When Ir at the In position in cubic In2O3 (charge +1, spin 1/2, on the In site with 6 O at a mean 2.18 Å, about Ci symmetry, nucleus: In with 6 O at 2.13 to 2.26 Å, 3.35 Å from the atom with the most spin, mean of 2 alike) is calculated with PBEsol on HSE06 geometries (remark: the isotropic part lacks core polarization), the ¹¹⁵In isotropic hyperfine constant is -30.9 MHz and the axial hyperfine parameter b for indium-115 (with A∥ = a + 2b) is 0.31 MHz.

We ran r²SCAN on HSE06 geometries on O on P's site next to interstitial H in zinc-blende InP in F-43m (charge +1, spin 1/2, about C3v symmetry, nucleus: In with 1 H at 2.42 Å and 3 P at 2.54 Å, 2.42 Å from the atom with the most spin) (remark: this charge is never the stable one; the isotropic part lacks core polarization; in a test radical the isotropic part was over 25% off the all-electron value) and found that its ¹¹⁵In isotropic hyperfine constant is 1183 MHz and its axial hyperfine parameter b for indium-115 (with A∥ = a + 2b) is 131 MHz.